Simulation summary

We ran r2SCAN on r2SCAN+rVV10 geometries on a C atom (bonded to 3 H and C; one of 4 alike) of intact adsorbed Hf(OEt)4 on α-cristobalite SiO2(101) with 4.9 Q³ silanols/nm² (at a coverage of 0.61/nm²) (remark: at best metastable, as a reacted form is lower) and found that its C Bader charge (ground state) is -0.05 e, its Bader charge on core-ionised C, counting the hole's positive charge is -1.10 e, its increase in the adsorbate's Bader electron population with the core hole (an overestimate of the charge transfer) is 0.05 and its full span of initial-state C 1s XPS shifts within the set of like atoms (highest − lowest) is 0.18 eV.

We ran r2SCAN on the O_i–C_N pair in beta-silicon nitride [P63/m, #176] (charge +1, on the N site with 3 Si at 1.73 Å, atom: C with 1 O at 1.24 Å and 2 Si at 1.85 to 1.87 Å, part of the defect) and found that its net Bader charge on C in the ground state is -0.30 e.